First-principles data

When MgVPd2 (P4/mmm) is calculated with r2SCAN, the absorption cross section per particle volume (C_abs/V) for a small sphere immersed in water, 400 to 700 nm is 17 μm²/μm³ and the absorption cross section per particle volume (C_abs/V) for a small sphere immersed in water, 700 to 1350 nm is 3.5 μm²/μm³.
When orthorhombic Y5In2Si (Pbam) is calculated with r2SCAN, the 11 component of the elastic stiffness tensor in Voigt notation is 45.4 GPa, the 12 component of the elastic stiffness tensor in Voigt notation is 36.9 GPa, the 13 component of the elastic stiffness tensor in Voigt notation is 60.0 GPa, the 22 component of the elastic stiffness tensor in Voigt notation is 107 GPa, the 23 component of the elastic stiffness tensor in Voigt notation is 38.0 GPa and the 33 component of the elastic stiffness tensor in Voigt notation is 118 GPa.
We ran r2SCAN on monoclinic Lu4N2S3 (C2/m) and found that its average volume per atom is 19.7 Å3/atom.
We ran r2SCAN on InCrO4Cl (C2/m) and found that its Cr–O nearest-neighbor distance is 1.63 Å, its In–O nearest-neighbor distance is 2.13 Å and its In–Cl nearest-neighbor distance is 2.51 Å.
We ran r2SCAN on triclinic Bi4MgO8 (P1) and found that its electron effective mass along an axis tilted 12 degrees from [011] is 0.35 m_0, its electron effective mass along an axis tilted 14 degrees from [1−11] is 1.3 m_0 and its electron effective mass at 14° from the normal to the bc plane is 5.7 m_0.
We ran r2SCAN on cubic ScMgZn2 (Fm-3m) and found that its real part of the dielectric function at 633 nm is -2.7 and its imaginary part of the dielectric function at 633 nm is 12.
When SrNi2V2O8 (R-3) is calculated with r2SCAN+U, the effective mass of holes in the a–b plane is 2.4 m_0.
We ran r2SCAN on monoclinic Ni4Rh3Ir2 (C2/m) and found that its Bader volume averaged over Ni sites is 10.6 Å^3, its Bader volume averaged over Rh sites is 14.0 Å^3 and its Bader volume averaged over Ir sites is 15.0 Å^3.
We ran r2SCAN on LaMgAuZn2 (Imm2) and found that its N(EF) including spin-orbit coupling is 0.57 per eV per atom.
When the 119Sn nuclear gamma resonance (NGR) spectrum of tetragonal SrNiAuSn2 (P4/nmm) is calculated with r2SCAN, the mean isomer shift δ with respect to CaSnO3 or SnO2 is 1.87 mm/s.
When cubic Sr6Si2NBr (Fm-3m) is calculated with r2SCAN with spin–orbit coupling, the r2SCAN+SOC band gap is 0.30 eV.
We ran r2SCAN+U shifted to the HSE06 gap on rhombohedral UNpCl6 (R-3) and found that its refractive index for 589 nm light polarised normal to the c axis is 1.85 and its refractive index nc at 589 nm is 1.91.
We ran r2SCAN+rVV10 on hexagonal zirconium ditelluride (P6_3mc) and found that its real part of the dielectric function at 633 nm is -0.52 and its imaginary part of the dielectric function at 633 nm is 7.6.
We ran r2SCAN shifted to the HSE06 gap on orthorhombic Na3TlO2 (Pnma) and found that its zero-frequency electronic refractive index is 2.11, its optical dielectric constant is 4.46, its index of refraction n for 589 nm light is 2.30, its long-wavelength refractive-index anisotropy is 0.027, its birefringence Δn at 589 nm is 0.044 and its Abbe no. is 6.8.
When tetragonal Nb4MoMn (P4/mmm) is calculated with r2SCAN, the real part of the dielectric function at 633 nm is -2.5 and the imaginary part of the dielectric function at 633 nm is 34.
When tetragonal EuRu2GeAs (I4mm) is calculated with r2SCAN, the electric field gradient Vzz at Eu is -14.2 ×10²¹ V/m², the Eu quadrupolar asymmetry parameter ηQ is 0.00, the absolute value of the nuclear quadrupole coupling constant of europium is 311 MHz, the highest ν_NQR(Eu) is 93.3 MHz, the electric field gradient Vzz at Ru is 3.04 ×10²¹ V/m² and the Ru quadrupolar asymmetry parameter ηQ is 0.31.
We ran r2SCAN+rVV10 shifted to the HSE06 gap on C5H13KN2O9P2 (P-1) and found that its lowest photon energy with direct absorption coefficient α_dir ≥ 1 μm⁻¹ is 5.61 eV, its calculated blueshift of the absorption onset from the bandgap is 0.14 eV, its lowest photon energy with direct absorption coefficient α_dir ≥ 10 μm⁻¹ is 6.31 eV, its α_dir(589 nm) is 0.00 per μm and its maximum theoretical PV efficiency for a 0.5-micrometer-thick absorber (direct absorption only) is 0.0 %.
We ran r2SCAN on triclinic Gd3AuO6 (P-1) and found that its TCW is -20 K.
We ran r2SCAN on tetragonal La4TaN5 (I4) and found that its modulus of elasticity in shear is 69.0 GPa, its Young's modulus E is 174 GPa, its Poisson's ratio ν is 0.26, its crystal density is 7.96 g/cm3, its bulk modulus under hydrostatic loading is 121 GPa and its universal elastic anisotropy index is 0.17.
We ran r2SCAN on orthorhombic Nb3Ru2Ir (Cmmm) and found that its product of resistivity and electron mean free path along the least favourable axis is 7.47 ×10⁻¹⁶ Ω m².
We ran r2SCAN+rVV10 shifted to the HSE06 gap on triclinic KAgSn2Br6 (P1) and found that its refractive index at 589 nm in a direction 36° from the a axis is 2.19, its real part of the refractive index at 589 nm with the electric field 48° off the b axis is 2.29 and its real part of the refractive index at 589 nm with the electric field 42° off the b axis is 2.36.
We ran r2SCAN with spin–orbit coupling on cubic Sc3Al5O12 (Ia-3d) and found that its hole-band spin splitting is 0.00 meV, its k-linear spin-splitting coefficient of the valence band is 0.00 eV Å, its conduction-electron spin splitting is 0.00 meV and its SOC-induced spin-splitting parameter α (conduction band) is 0.00 eV Å.
When RbMnAuS2 (Cmme) is calculated with r2SCAN+rVV10, the splitting between the top valence band and the next same-spin band is 0.00 eV.
When tetragonal Tb2Pd2Sn (P4/mbm) is calculated with r2SCAN, the 11 component of the elastic stiffness tensor in Voigt notation is 144 GPa, the 12 component of the elastic stiffness tensor in Voigt notation is 70.2 GPa, the 13 component of the elastic stiffness tensor in Voigt notation is 81.7 GPa, the 33 component of the elastic stiffness tensor in Voigt notation is 121 GPa, the 44 component of the elastic stiffness tensor in Voigt notation is 37.7 GPa and the 66 component of the elastic stiffness tensor in Voigt notation is 38.3 GPa.
We ran r2SCAN on orthorhombic Y2CoRhGa (Imm2) and found that its modulus of elasticity in shear is 36.8 GPa, its Young's modulus E is 98.5 GPa, its Poisson's ratio ν is 0.34, its crystal density is 7.05 g/cm3, its bulk modulus under hydrostatic loading is 102 GPa and its universal elastic anisotropy index is 0.50.
When monoclinic YMoN3 (P2_1/m) is calculated with HSE06, the calculated minimum direct energy gap is 1.86 eV and the calculated band gap in the presence of spin-orbit coupling is 1.82 eV.
We ran r2SCAN on tetragonal Ca2Rh4Ge3Sb (P-4m2) and found that its calculated band gap in the presence of spin-orbit coupling is 0.00 eV.
When Y2Pd5Cu5 (Pmmm) is calculated with r2SCAN, the absorption cross section per particle volume (C_abs/V) for a small sphere immersed in water, 400 to 700 nm is 17 μm²/μm³ and the absorption cross section per particle volume (C_abs/V) for a small sphere immersed in water, 700 to 1350 nm is 4.0 μm²/μm³.
When cubic CaLa3N4 (Pm-3m) is calculated with r2SCAN, the La 5d PDOS per atom integrated over occupied states is 1.6, the La 5d-band center vs. EF (occupied states) is -1.66 eV, the La 4f PDOS per atom integrated over occupied states is 0.2, the La 4f-band center vs. EF (occupied states) is -1.05 eV, the N 2p PDOS per atom integrated over occupied states is 4.1 and the N 2p-band center vs. EF (occupied states) is -1.18 eV.
When monoclinic Ba2PdZn2 (C2/m) is calculated with r2SCAN, the Pd–Zn nearest-neighbor distance is 2.59 Å, the Ba–Zn nearest-neighbor distance is 3.34 Å and the Ba–Pd nearest-neighbor distance is 3.36 Å.
We ran r2SCAN+rVV10 on Na2AgPaSe4 (P2/m) and found that its electron DOS mass mde is 10 m_0, its effective DOS Nc (T = 300 K) is 8.1e+20 cm⁻³, its energy separation to the next conduction band is 0.07 eV, its effective mass of a hole (m*h) is 0.82 m_0, its density-of-states mass md* for holes is 1.9 m_0 and its effective density of states in the valence band at room temperature is 6.4e+19 cm⁻³.
When tetragonal RuRh4Al5 (P4/mmm) is calculated with r2SCAN, the real part of the dielectric function at 633 nm is -0.48 and the imaginary part of the dielectric function at 633 nm is 16.